Computed values

Within PBEsol, AlGaP2 (space group P-4m2) (-1.5% uniaxial strain along [110]) is found to have an energy relative to the unstrained structure of 1.265 meV atom⁻¹ and a stress along the uniaxial loading direction (positive for tension) of -1.298 GPa. Within MEAM (force field), fcc Pd (under biaxial strain of -1% in the (001) plane) is found to have an energy relative to the unstrained structure of 1.431 meV atom⁻¹ and a ⟨σ_∥⟩ (tension positive) of -1.603 GPa. Hf2ZrTiS2Se6 (space group Cm) (+0.75% biaxial strain in the (100) plane) was studied in r2SCAN+D3(BJ), where its energy relative to the unstrained structure equals 1.116 meV atom⁻¹ and its ⟨σ_∥⟩ (tension positive) equals 1.118 GPa. Within GFN1-xTB (tight binding), Ti8CN7 (space group #65) (under biaxial strain of +2% in the (001) plane) is found to have an energy relative to the unstrained structure of 9.007 meV atom⁻¹ and a ⟨σ_∥⟩ (tension positive) of 7.096 GPa.